Simulation summary

## BNbC₂ [P6₃mc, #186]
RPBE results
lowest Γ-point phonon frequency excluding acoustic modes (imaginary reported as negative): -95.87 cm⁻¹

## silver selenide [I4/mmm, #139], +1% biaxial strain parallel to (001), zero out-of-plane strain
PET-OMat-S (machine-learned potential) results
remark: without LO-TO splitting
maximum zone-center phonon frequency (no LO-TO splitting): 69 cm⁻¹